Task: estimate the PBEsol result for L12 Ni$_{3}$Ge (uniaxially strained by -0.8% along [111]).
Answer: lowest optical phonon at the zone centre (negative if imaginary) 171.2 cm⁻¹

Task: estimate the r2SCAN+SOC result for Mo$_{2}$TaS$_{5}$Se (P3m1, No. 156).
Answer: density of states within about 0.2 eV of the Fermi level 0.261 states/eV per atom

Q: What does r2SCAN+D4 give for NaHgBiBr3Cl3 (P1)?
A: The mean electron effective mass is 1.55 m_e.

Task: estimate the PBEsol result for Al3N2P (Imm2).
Answer: formation energy -1.01 eV/atom

Q: What does PET-OMAD-S (machine-learned potential) give for Ga$_{3}$V$_{2}$Ti (Cmmm, No. 65) (uniaxially strained by -1.2% along [010]) (remark: without LO-TO splitting)?
A: The highest zone-center phonon frequency is 304 cm-1.

Q: What does r2SCAN give for In$_{2}$Au$_{2}$Sb (P$\bar{3}$m1, No. 164) (uniaxially strained by -4.5% along [11$\bar{2}$0])?
A: The volume is 24.0 Å³/atom.

Task: estimate the HSE06 result for Cu2S (Pn-3m).
Answer: theoretical band gap 2.80 eV
Experimentally, Cu2S (phase not stated) has a band gap of 1.2 eV (0 K).

Q: What does rVV10 give for the tungsten titanium molybdenum telluride W₂TiMoTe₈ (P6̄m2, no. 187)?
A: The volume is 27.0 Å³/atom.

Task: estimate the PBEsol result for FeMn$_{2}$Ge (P4/mmm, No. 123).
Answer: density of states within about 0.2 eV of the Fermi level 0.639 states/eV per atom, mean Fermi velocity 2.240 10⁵ m/s, spin polarisation near the Fermi level 26.30 %, shear modulus (Hill average) 103.8 GPa, Young's modulus (Hill average) 267.2 GPa and elastic constant C11 297.6 GPa

Task: estimate the MS1 result for CdZnMgGe$_{3}$As$_{6}$ (P1, No. 1).
Answer: theoretical band gap 0.00 eV

Q: What does PBEsol give for Al$_{2}$BP$_{3}$ (I$\bar{4}$m2, No. 119)?
A: The mean electron effective mass is 0.33 m_e.

Task: estimate the HSE06 result for ZnSeF (C2, No. 5) (under biaxial strain of +0.8% in the (001) plane).
Answer: lowest optical phonon at the zone centre (negative if imaginary) 62.90 cm⁻¹